First-principles data

With DFT (r2SCAN), we obtain for an In atom (with a share of the trapped electrons; neighbours O at 2.11, 2.15 and 2.17 Å; nearest metal Ga at 2.61 Å; 3.44 Å from the defect) at an O vacancy holding one H (charge -1; as H on metal; the missing O was bonded to 2 Ga and 1 Zn; nearest metals Ga at 1.7 Å, Ga at 1.8 Å, Zn at 3.1 Å, Zn at 3.3 Å and In at 3.4 Å) in low-density amorphous InGaZnO<sub>4</sub> (5.24 g/cm³) (remark: such values missed their lab check, which had only other elements; a learned potential made the glass; metals trap two of the electrons, and in HSE06 such forms are almost never as stable as charge +1; the sign means little, as η is near 1) a ¹¹⁵In quadrupolar coupling constant C_Q of 259 MHz and a quadrupole asymmetry parameter η of 0.86.